Computed values

[r2SCAN] Rb2SrCd2O4 [No. 12], with the lattice vectors of Rb2BaCd2O4: mean NN distance = 2.362 angstrom, ⟨d⟩ from the Sr site to its 6 NNs = 2.619 angstrom
[HSE06] CaPtH2 [R-3m]: mean NN distance = 1.820 angstrom, cell parameter a = 4.029 angstrom, lattice constant c = 12.43 angstrom, ⟨d⟩ from the Ca site to its 6 NNs = 2.366 angstrom
[r2SCAN] wurtzite BAs [No. 186], uniaxially strained by -4.5% along [0001], zero transverse strain: mean NN distance = 2.016 angstrom, distance from arsenic to the closest atom in its first coordination shell = 2.016 angstrom, maximum distance from As to its first-shell neighbors = 2.049 angstrom
[r2SCAN] Ti2ZrZn3 [P4/mmm], on the lattice of Ti2NbZn3: mean NN distance = 2.736 angstrom, ⟨d⟩ from the Zr site to its 12 NNs = 2.870 angstrom
[r2SCAN] ScPtAl [No. 189], with the lattice vectors of ScPtGa: mean NN distance = 2.667 angstrom, ⟨d⟩ from the Al site to its 10 NNs = 2.877 angstrom
[r2SCAN] Ti4AuCu [No. 123], with the lattice vectors of Ti4NiCu: mean NN distance = 2.667 angstrom, ⟨d⟩ from the Au site to its 8 NNs = 2.761 angstrom
[r2SCAN] V2MoCr [No. 216], ε_biax = +3% in the (001) plane, all other strains zero: mean NN distance = 2.635 angstrom, distance from chromium to the closest atom in its first coordination shell = 2.635 angstrom, maximum distance from Cr to its first-shell neighbors = 2.635 angstrom
[r2SCAN] Al4NP2As [No. 8], with the lattice vectors of Ga4NP2As: mean NN distance = 2.162 angstrom, mean first-shell distance at the Al site = 2.237 angstrom
[r²SCAN+D3(BJ)] ordered GaSe0.75S0.25 [No. 186], ε_biax = +2.4% in the (0001) plane, all other strains zero: mean NN distance = 2.440 angstrom, distance from gallium to the closest atom in its first coordination shell = 2.398 angstrom, maximum distance from Ga to its first-shell neighbors = 2.472 angstrom
[HSE06] Pb4GeTe5 [No. 71], with the lattice vectors of Pb4SnTe5: mean NN distance = 3.192 angstrom, ⟨d⟩ from the Ge site to its 6 NNs = 3.136 angstrom
[r2SCAN] BVO4 [No. 141], with the lattice vectors of BTaO4: mean NN distance = 1.584 angstrom, ⟨d⟩ from the V site to its 8 NNs = 2.045 angstrom
[r²SCAN+rVV10] Ge2S3 [No. 148], uniaxially strained by +2% along [0001], zero transverse strain: mean NN distance = 2.404 angstrom, distance from sulfur to the closest atom in its first coordination shell = 2.395 angstrom, maximum distance from S to its first-shell neighbors = 2.438 angstrom
[r2SCAN] ordered Pb2PI0.5Br0.5 [No. 10], with the lattice vectors of Ba4P2IBr: mean NN distance = 3.265 angstrom, ⟨d⟩ from the Pb site to its 6 NNs = 3.431 angstrom
[HSE06] cubic Cu3N, uniaxially strained by +3% along [111], zero transverse strain: mean NN distance = 1.928 angstrom, distance from nitrogen to the closest atom in its first coordination shell = 1.928 angstrom, maximum distance from N to its first-shell neighbors = 1.928 angstrom
[r2SCAN] AuCu2 [No. 71]: mean NN distance = 2.602 angstrom, cell parameter a = 2.746 angstrom, b lattice parameter = 3.564 angstrom, ⟨d⟩ from the Cu site to its 12 NNs = 2.676 angstrom
[HSE06] KZn2BO3Cl2 [No. 155], ε_biax = +1.5% in the (0001) plane, all other strains zero: mean NN distance = 1.920 angstrom, distance from potassium to the closest atom in its first coordination shell = 3.268 angstrom, maximum distance from K to its first-shell neighbors = 3.268 angstrom
[r2SCAN] Zn3In2Te2 [R-3m], on the lattice of Ni3In2Te2: mean NN distance = 2.789 angstrom, ⟨d⟩ from the Zn site to its 10 NNs = 2.803 angstrom
[r2SCAN] Ba2Au4ZnGaIn2 [C222], +2% biaxial strain in the (001) plane, other dimensions held: mean NN distance = 2.928 angstrom, distance from gallium to the closest atom in its first coordination shell = 2.758 angstrom, maximum distance from Ga to its first-shell neighbors = 2.758 angstrom
[r2SCAN] ordered Mg0.6Cd0.4O [No. 12], with the lattice vectors of Mg3Zn2O5: mean NN distance = 2.062 angstrom, ⟨d⟩ from the Cd site to its 6 NNs = 2.212 angstrom
[r2SCAN] In3O4I [No. 123], with the lattice vectors of Bi3O4I: mean NN distance = 2.389 angstrom, mean first-shell distance at the In site = 2.261 angstrom
[r²SCAN+D3(BJ)] BiSbAlS4Cl [Cm], on the lattice of BiSbAlS4Br: mean NN distance = 2.531 angstrom, ⟨d⟩ from the Cl site to its 14 NNs = 3.611 angstrom
[r²SCAN+rVV10] CrGa2S4 [No. 164], ε_biax = +1.5% in the (0001) plane, all other strains zero: mean NN distance = 2.307 angstrom, distance from chromium to the closest atom in its first coordination shell = 2.495 angstrom, maximum distance from Cr to its first-shell neighbors = 2.495 angstrom
[r2SCAN] zinc-blende MgSe, ε_biax = +2.4% in the (001) plane, all other strains zero: mean NN distance = 2.613 angstrom, distance from selenium to the closest atom in its first coordination shell = 2.613 angstrom, maximum distance from Se to its first-shell neighbors = 2.613 angstrom
[r2SCAN] AuCu [No. 51]: mean NN distance = 2.652 angstrom, cell parameter a = 4.463 angstrom, b lattice parameter = 2.883 angstrom, lattice constant c = 4.513 angstrom, ⟨d⟩ from the Cu site to its 12 NNs = 2.752 angstrom